Simulation summary

With r2SCAN, we obtain for a Zn atom (bonded to 4 O; 3.65 Å from the defect) at an O vacancy (charge +2; the missing O was bonded to 1 In, 1 Ga and 2 Zn; nearest metals In at 2.3 Å, Zn at 2.4 Å, Zn at 2.5 Å, Ga at 2.8 Å and Zn at 3.4 Å) in low-density a-InGaZnO₄ (ρ = 5.24 g/cm³) (remark: such values missed their lab check; a learned potential made the glass) a QCC C_Q for Zn-67 of -25.3 MHz and a η (EFG) of 0.89.
With r2SCAN, we obtain for a Zn atom (bonded to 4 O and 1 H; to 5 O without the defect; 1.96 Å from the defect) at an O vacancy holding one H (charge +1; as H on metal; the missing O was bonded to 1 In, 1 Ga and 2 Zn; nearest metals Ga at 1.8 Å, Zn at 2.0 Å, In at 2.1 Å, Zn at 2.7 Å and Zn at 3.0 Å) in amorphous oxide with a metal composition of In:Ga:Zn = 5:1:6 (remark: such values missed their lab check; a learned potential made the glass) a QCC C_Q for Zn-67 of -12.5 MHz and a η (EFG) of 0.68.
Calculations on a Zn atom (bonded to 4 O; 2.81 Å from the defect) at an O vacancy (charge +2; the missing O was bonded to 4 Zn; nearest metals Zn at 2.4 Å, Zn at 2.5 Å, Zn at 2.5 Å, Zn at 2.6 Å and Zn at 2.8 Å) in amorphous In-Zn-O with In:Zn = 1:3 with HSE06 on r2SCAN geometries (remark: such values missed their lab check; a learned potential made the glass; the sign means little, as η is near 1) yield a QCC C_Q for Zn-67 of -22.0 MHz.
With r2SCAN with semicore states, we obtain for a Zn atom (bonded to 4 O at 1.96 to 2.06 Å) in amorphous oxide with a metal composition of In:Ga:Zn = 1:1:2 (defect-free, quenched sample 3) (remark: such values missed their lab check; a learned potential made the glass) a QCC C_Q for Zn-67 of 12.7 MHz.
Calculations on a Zn atom (with a share of the trapped electrons; neighbours O at 1.94, 1.94 and 2.37 Å; nearest metal Ga at 2.36 Å; 1.82 Å from the defect) at an O vacancy holding one H (charge -1; as H on metal; the missing O was bonded to 2 Ga and 2 Zn; nearest metals Ga at 1.3 Å, Zn at 1.8 Å, Zn at 2.0 Å, Zn at 3.1 Å and Ga at 3.6 Å) in amorphous oxide with a metal composition of In:Ga:Zn = 1:3:6 with LAK on r2SCAN geometries (remark: such values missed their lab check; a learned potential made the glass; metals trap two of the electrons, and in HSE06 such forms are almost never as stable as charge +1; includes a lasting rearrangement of the glass) yield a QCC C_Q for Zn-67 of 39.7 MHz and a η (EFG) of 0.64.
With LAK on r2SCAN geometries, we obtain for a Zn atom (bonded to 4 O; 2.94 Å from the defect) at interstitial H (charge -1; as H on metal; nearest metals Zn at 1.6 Å, Zn at 1.7 Å, Zn at 2.9 Å, In at 2.9 Å and Ga at 3.0 Å) in amorphous oxide with a metal composition of In:Ga:Zn = 5:1:3 (remark: such values missed their lab check; a learned potential made the glass; usually not the lowest form at this charge) a QCC C_Q for Zn-67 of -22.2 MHz.
With r2SCAN with semicore states, we obtain for a Zn atom (bonded to 4 O at 1.89 to 2.06 Å) in amorphous oxide with a metal composition of In:Ga:Zn = 4:1:1 (defect-free, quenched sample 1) (remark: such values missed their lab check; a learned potential made the glass; the sign means little, as η is near 1) a QCC C_Q for Zn-67 of 21.1 MHz.